Crystal; Case; Functional; Remark; Result
In₀.₁₈₇₅Al₀.₆₈₇₅Ga₀.₁₂₅N/Al₀.₁₈₇₅Ga₀.₈₁₂₅N heterojunction on a (0001) GaN substrate; -; HSE06+SOC; this method failed a lab check: barrier for holes; hole barrier from the first layer into the second -0.187 eV
film of crystalline Ru₃Ir on a-HfO₂, with 4.5 interfacial O atoms per nm²; -; r2SCAN with HSE06 band edges; "a learned potential made the glass; doubtful"; hole barrier 2.735 eV
indium replacing germanium at the interface between NiGe(010) and Ge(001); 0.78×10¹⁴ per cm²; r2SCAN meta-GGA; "an idealized interface; this method failed its lab check"; "segregation energy (from the interior of Ge) -0.74 eV; segregation energy (from the interior of NiGe) -0.31 eV"
Mo(110) bonded to fluorite-type ThO₂(110); -; r2SCAN+rVV10; -; spacing 2.21 Å